DFT results

compound; space group; theory; remark; result
ZrICl; C2/m, no. 12; r2SCAN+rVV10; -; volume 27 Å³ per atom
cubic rubidium niobate; -; HSE; without LO-TO splitting; highest zone-center phonon frequency 459 cm⁻¹